Calculated properties

ordered Si0.5Ge0.5(100) (Pnma), H-passivated thin film, t = 9.8 Å by GGA-PBE -> film thickness t between the outermost non-hydrogen atom centers 7.301 Å, minimum interatomic distance excluding H atoms 2.373 Å